DFT results

OFR2 gives WFe6Ir in P4/mmm an electronic density of states near the Fermi level (within about 0.2 eV) of 0.794 states/eV per atom, a spin polarisation in the vicinity of the Fermi level of -2.53 % and a largest atomic spin magnetic moment of 2.698 μ_B.
BEEF-vdW gives SrMoS3 in Pm-3m (at 4.5 GPa) an electronic density of states near the Fermi level (within about 0.2 eV) of 0.520 states/eV per atom.
DFT (LDA) predicts that NbIr2Co intermetallic in Amm2, No. 38 has an electronic density of states near the Fermi level (within about 0.2 eV) of 0.645 states/eV per atom.
DFT-PBEsol gives Ba3NiN2O in P4/mmm, No. 123 an electronic density of states near the Fermi level (within about 0.2 eV) of 0.344 states/eV per atom, a spin polarisation in the vicinity of the Fermi level of 11.79 % and a largest atomic spin magnetic moment of 0.825 μ_B.